Computed values

Q: What does transition-state theory on rev-vdW-DF2//r2SCAN+rVV10 (no better than guessing on published processes) give for the initial uptake of ZrCl4 after the inhibitor butanethiol (100 Pa; a full layer wherever it stays) on bare TiN(100) versus amorphous Si3N4 with 4.3 NH2 and 4.3 NH per nm² (precursor at 10 Pa) (remark: this method missed its lab check on sticking probabilities; first steps on ideal surfaces, not a film's selectivity; one patch of a glass that a learned potential made; the limits are for a further step that takes 1 s or no time; the slab has a lower form; this approach missed its lab check on selectivity; uptake on Si3N4 may be too high; uptake on TiN(100) is rough)?
A: The lower limit of log10(uptake rate on TiN(100) / uptake rate on Si3N4) at 150 °C is -39.1, the lower limit of log10(uptake rate on TiN(100) / uptake rate on Si3N4) at 250 °C is -32.4, the lower limit of log10(uptake rate on TiN(100) / uptake rate on Si3N4) at 350 °C is -27.8, the log10(r_TiN(100)/r_Si3N4) upper bound (150 °C) is -37.0, the log10(r_TiN(100)/r_Si3N4) upper bound (250 °C) is -30.7 and the log10(r_TiN(100)/r_Si3N4) upper bound (350 °C) is -26.4.